Calculated properties

At the r²SCAN-L level, L12 TaRh3 in Pm-3m shows a formation energy of -0.59 eV per atom.

At the r²SCAN level, GdAg₂ in I4/mmm, no. 139 shows a formation energy of -0.24 eV per atom.

Experimentally, Ca2Mg5Si8O22(OH)2 (C2/m) has a formation enthalpy of -12303 kJ/mol (tremolite, 298.15 K). According to r²SCANh, tremolite Ca₂Mg₅Si₈O₂₂(OH)₂ has a formation energy of -3.02 eV per atom.

At the rev-vdW-DF2 level, Zn₂MoO₄(TeO₃) in P2₁, no. 4 shows a formation energy of -1.65 eV per atom.